First-principles data

Q: What does r2SCAN+rVV10 give for As-site P (P_As) in Al₂SbAs (space group P4̄m2, #115) (ordered phase of the alloy)?
A: The QTAIM charge of the P atom with the defect in the 0 charge state is -2.17 e.

Task: estimate the r²SCAN result for O-site P (P_O) in baddeleyite-type HfO₂ (Wyckoff 4e, neighbour shell 3 × Hf + 1 × O, d_avg = 2.19 Å).
Answer: QTAIM charge of the P atom with the defect in the +7 charge state 3.90 e and QTAIM charge of the P atom with the defect in the -3 charge state -1.58 e